Simulation summary

ordered In0.5Ga0.5N (Pmn21, #31), under uniaxial strain of +2% in the [010] direction, other dimensions fixed; PBE; strain energy E_s: 4.244 meV/atom; uniaxial tensile stress (negative in compression): 5.069 GPa